Calculated properties

Na2LiAu3C6 (R32)
functional: vdW-DF2
calculated energy band gap: 1.93 eV

SrSc3Zn2 (P4/mmm, #123)
functional: WC
remark: doubtful: it includes the strain energy of another functional's geometry
E_form: -0.11 eV/atom